With PBEsol, we obtain for the band of the Si-O stretch of OH bonded to Si (mixed with the motion of the slab's own bonds; bend of OH bonded to Si; the higher in wavenumber of 2 such; 2 modes per cell) at the reacting site after the step O-H* + SiMe2(NMe2)2 → O-SiMe2(NMe2)* + HNMe2 on Q³ α-cristobalite SiO2(101) surface (4.9 SiOH nm⁻²) (lateral cell size 1.6 nm²) (remark: such values missed their lab check in r2SCAN+rVV10; the product may have lower forms) a harmonic wavenumber (intensity-weighted mean) of 963 cm-1.